At the r²SCAN level, Ag3Al3P4O16 in P-1 shows a formation enthalpy of -2.28 eV per atom.

According to learned potential, on a structure that it relaxed and DFT didn't, Rh2NdP2(112) surface in P4/nmm has an E_ads(H) from an ML potential on its own relaxed geometry without DFT relaxation of -0.40 eV, a CH3 adsorption energy from a machine learning potential (structure relaxed with that potential, not DFT) of 0.40 eV and a MLIP-predicted ΔE_H* − ΔE_CH3* on a structure relaxed with the MLIP only of -0.79 eV.

At the r2SCAN+D4 level, YSF in P213 shows a net spin moment of 0.00 μ_B/atom.

At the HSE (33% exact exchange) defect energies in mass action level, GaP containing 10^17.2 Be atoms/cm³, grown at 800 °C and anion richness 0.35 (0 = anion-poor, 1 = anion-rich) shows a log10 of the hole concentration in cm⁻³ of 17.17 and a solute supersaturation Δμ of -0.713 eV.